Calculated properties

Q: What does DFT (PBEsol) give for corundum-type In2O3 (R-3c) (-1.5% uniaxial strain along [1-100]) (remark: doubtful)?
A: The hole mass (harmonic mean over directions) is 1.535 m_e.